DFT results

| crystal | symmetry | system | theory | remark | result |
|---|---|---|---|---|---|
| MgTiZn6 | #123 | neutral vacant magnesium site (Va_Mg), 32-atom cell, from the pure elements | r2SCAN | - | formation energy E_f 1.05 eV |
| Se2Ta | #64 | - | rVV10 | - | E_form -0.73 eV per atom |
| AgLa4Mg3 | #123 | neutral lanthanum antisite on the magnesium site (La_Mg) (14-fold site), 32-atom cell, from the pure elements | PBEsol | doubtful | formation energy E_f 0.55 eV |
| Mg2CuGa8 | Cmmm | Cd substituting for Ga (site 1 of 3), 1 in 24 | r2SCAN | - | average DOS within approximately ±0.4 eV of the Fermi level 0.337 states/eV per atom |
| Ti4Mo3 | - | (10-11) film, about 11 Å thick ({433} on the underlying cubic axes), with Ta for the outermost Ti | r2SCAN | - | average DOS within approximately ±0.2 eV of the Fermi level 1.391 states/eV per atom |
| Ba2As | - | (100) film, about 10 Å thick, with La for the outermost Ba | r2SCAN | - | workfunction 2.16 eV |
| Ca3N2 | #12 | silicon at the nitrogen position (Si_N) (site 2 of 3), 1 in 12 | r2SCAN | - | net spin magnetisation per cell 1 μB; maximum spin magnetic moment on a single atom 0.376 μB |
| stannite Cu2CdSiTe4 | I-42m | Ge substituting for Te, 1 in 16 | HSE06 | - | calculated largest energy gap near the Fermi level 0.700 eV; calculated E_gap (HOMO-LUMO) 0.000 eV |
| AuHfNb | #129 | - | SevenNet-0 (machine-learned potential) | - | elastic stiffness coefficient c11 151.9 GPa; elastic stiffness coefficient c12 109.5 GPa; elastic stiffness coefficient c13 112.7 GPa; elastic stiffness coefficient c33 176.5 GPa; elastic stiffness coefficient c44 11.97 GPa |
| La4Ni3Sb8 | #115 | bismuth at the antimony position (Bi_Sb) (site 3 of 4), 12.5% Bi | rev-vdW-DF2 | - | average DOS within approximately ±0.4 eV of the Fermi level 0.585 states/eV per atom |
| As2CaHgSr | #36 | (100)-oriented surface, 8.7 Å film | HSE06 | - | conduction band minimum below the vacuum level 3.22 eV |
| Bi2FeMgO6 | #146 | arsenic at the bismuth position (As_Bi) (site 2 of 2), 1 in 8 | HSE06 | - | average DOS within approximately ±0.4 eV of the Fermi level 0.075 states/eV per atom; electron spin polarization in an energy window around EF 99.80 %; net spin magnetisation per cell 18 μB; maximum spin magnetic moment on a single atom 4.101 μB |
| L12 GeNi3 | #221 | (311)-oriented surface, 6.4 Å film | PBEsol | - | average DOS within approximately ±0.2 eV of the Fermi level 1.127 states/eV per atom |
| NiAs-type CoS | - | (10-10)-oriented surface, 14.3 Å film | HISS | - | average DOS within approximately ±0.2 eV of the Fermi level 0.335 states/eV per atom |
| HfS6TaZr | #149 | freestanding sheet, 2 layers | TM | - | workfunction 5.25 eV |
| Cu2Se4SnTl2 | #42 | (110)-oriented surface, 4.0 Å film | LDA | doubtful: it includes the strain energy of another functional's geometry | specific surface energy 0.34 J m⁻² |
| CdGdPd | #189 | yttrium at the gadolinium position (Y_Gd), 16.7% Y | PBEsol+SOC | - | average DOS within approximately ±0.4 eV of the Fermi level 1.020 states/eV per atom; net spin magnetisation per cell 35.71 μB; maximum spin magnetic moment on a single atom 6.779 μB; largest orbital moment magnitude on any atom 0.086 μB |
| Ga2In2Se3Te | #6 | - | r2SCAN+D3(BJ) | - | E_form -0.58 eV per atom |
| KCo2Se2 | I4/mmm | - | MACE-MPA-0 (machine-learned potential) | - | Hill-averaged shear modulus GH 18.31 GPa; Hill Young's modulus EH 47.22 GPa; elastic stiffness coefficient c11 73.74 GPa; elastic stiffness coefficient c12 28.37 GPa; elastic stiffness coefficient c13 21.88 GPa; elastic stiffness coefficient c33 51.31 GPa |
| Ag2HfCl6 | P-31m | sheet, 3 layers | HSE06+D3 | doubtful: the cell may not be fully relaxed | conduction band minimum below the vacuum level 3.88 eV |
| OTi | #189 | germanium at the titanium position (Ge_Ti) (6-fold site), 1 in 18 | LDA | - | average DOS within approximately ±0.4 eV of the Fermi level 0.202 states/eV per atom |
| TiNiSi-type CoGeMn | - | (010)-oriented surface, 7.4 Å film | PBEsol | - | calculated Eg 0.00 eV |
| OPtS3Ti | #8 | - | HSE06 | doubtful: it includes the strain energy of another functional's geometry | E_form -0.89 eV per atom |
| AuCa2Ge2 | #12 | strontium at the calcium position (Sr_Ca) (11-fold site), 1 in 12 | MACE-MPA-0 (machine-learned potential) | - | substitutional energy 0.15 eV |
| C2Mo2Ta | #127 | - | LDA | - | calculated Eg 0.00 eV |
| IrPdTi6 | #200 | cobalt at the iridium position (Co_Ir), 1 in 4 | r2SCAN | - | cell length a 5.007 Å; average distance from the dopant site to its 12 nearest neighbors 2.770 Å; change in cell volume per atom -0.648 % |
| BaCa2Cu2N2Sr | #38 | - | CAM-B3LYP | - | ΔH_mix relative to SrCaCuN (Cmcm) and BaCaCuN (Cmcm) 2.191 meV atom⁻¹ |
| Al4HfZr | #216 | niobium at the zirconium position (Nb_Zr), 1 in 4 | PBEsol | - | average DOS within approximately ±0.4 eV of the Fermi level 0.406 states/eV per atom |
| Ga2S11SeY6 | #8 | - | MACE-MPA-0 (machine-learned potential) | - | polycrystalline transverse sound velocity 2.715 km s⁻¹; elastic-constant Debye temperature TD 315.6 K |
| BaAu2GaSi | P4/nmm | neutral Ga vacancy, 30-atom cell | PBEsol | - | average DOS within approximately ±0.4 eV of the Fermi level 0.535 states/eV per atom |
| Cu4Al2InBS8 | C2 | - | PBEsol | - | conduction-band effective mass 0.21 mₑ |
| Co2NiPt3 | #164 | - | PBEsol | - | mean atomic volume 13.0 Å³/atom |